{"compound": "clean bixbyite In2O3(111) surface", "system": "surface In atom (bonded to 5 O, and to O of the adsorbate; 0.9 Å below the adsorbate-free surface's top heavy atom; one of 2 alike) beside reacted HCOOH (split into CHO2 (on In) and H (on O)), surface coverage 0.56 nm⁻²", "method": "r2SCAN ΔSCF on r2SCAN+rVV10 geometries", "remark": "its calibration, in a metal, may not carry over; other products may be lower", "In 3d5/2 core ionization energy (relative to the vacuum level of the surface with no adsorbate, calibrated using one experimental peak) [eV]": 449.57}
{"compound": "vertically stacked bilayer of ZrSSe over SnS2 (ZrSSe ordered S-Zr-Se from below) in AbC BcA stacking", "system": "anion positions in capital letters, lowest plane first, strained to remove the lattice mismatch", "method": "LDA", "remark": "not checked against measurements", "VB edge position relative to E_vac on the upper side [eV]": -5.886, "conduction band minimum relative to the top vacuum level [eV]": -5.624}
{"compound": "WSi2", "system": "[1-11]-oriented step edge on the (110) face, C11b-type, bulk-terminated one-layer-high step, vicinal (4 3 -1), terrace width 13.7 Å, next-to-most-stable edge termination in PBEsol at mid-range chemical potentials, lowest-CN atom Si (CN = 5), Si-rich by 1 atom per step period", "method": "r2SCAN+rVV10 on rescaled PBEsol geometries", "remark": "such dipoles came out smaller than the few measured ones", "step-edge dipole p_step per unit cell along the step (positive if the work function drops) [D]": -0.605}
{"compound": "gaseous benzenethiol (PhSH)", "system": "C atom (bonded to 2 C and S), molecule in vacuo", "method": "all-electron r2SCAN ΔSCF on r2SCAN+rVV10 geometries", "C 1s binding energy shift relative to C bonded to 4 H in gas-phase CH4 [eV]": 0.29}
{"compound": "aqueous cleavage of the Si-N bond of Si(SiH3)2(NH2)-NHSiH3 (a cluster model of silicon-rich nitride) by HF with H3O⁺", "system": "extra explicit H2O: 3, etchant: 1 mol/L, preassociated, mechanism: associative", "method": "PBE0-D3(BJ)/SMD//B3LYP-D4", "remark": "this method missed its lab check; the change with temperature is unreliable; probably overstates the barrier, as another protonated group would leave first; rough, as its top isn't a saddle; ωB97M-V's Si-N barriers are far below those from measured etch rates", "log₁₀(k_TST/s⁻¹) per bond (80 °C, [preassociated etchant] = 1 M)": 9.5}
{"compound": "Si-Si cleavage by OH⁻(aq) in silicon modeled as the SiH3-SiH3 cluster", "system": "without additional explicit water molecules, etchant 1 mol L⁻¹, associative route", "method": "ωB97M-V/C-PCM//B3LYP-D4", "remark": "this method missed its lab check; no saddle was found, so a constrained structure stands in for it; in ωB97M-V/SMD it lies below a neighboring minimum, so is no barrier from that side; with so few waters the separated reactants lie too high, so the etchant seems too reactive", "Gibbs free energy ΔG at 25 °C of the second transition state, in which the Si–Si bond breaks, referenced to infinitely separated reactants [kJ mol⁻¹]": -51.0}
{"compound": "α-quartz SiO2(10-10) with 7.6 vicinal silanols per 100 Å²", "system": "etch step (*O)Si(OH)3 + H2O(g) + H2O(g) → *OH + H2O(g) + Si(OH)4(g) (H2O breaking the last Si-O back bond, with a second H2O as the proton's relay; once the site has reacted with 2 H2O), lateral cell size: 1.31 nm²", "method": "rev-vdW-DF2//r2SCAN+rVV10", "remark": "not checked against measurements", "ΔE_ads of the co-adsorbed reactant pair (negative if favorable) [eV]": -1.33, "rxn energy (sep. reactants → sep. products, best site found) [eV]": 0.71}
{"compound": "tetragonal SrTiO3", "space_group": "I4/mcm", "system": "defect pair of an aluminum dopant on a titanium site and a niobium dopant on a titanium site, defect charge of 0", "method": "r²SCAN", "Bader charge of one O atom 0.0 Å from the defect center [e]": -1.41, "O Bader charge (mean of 3 atoms, 2.7 Å from defect centre) [e]": -1.41, "Bader charge on a single O atom at 2.8 Å from the defect centre, the lower of 2 distinct values there [e]": -1.41, "average Bader charge of 4 O atoms 2.8 Å from the defect center (higher-valued of 2 types at that distance) [e]": -1.31, "Bader charge on a single O atom at 3.9 Å from the defect centre, the lower of 2 distinct values there [e]": -1.41, "q_Bader(O) for one atom 3.9 Å from the defect center (higher of 2 distinct values at this distance) [e]": -1.32}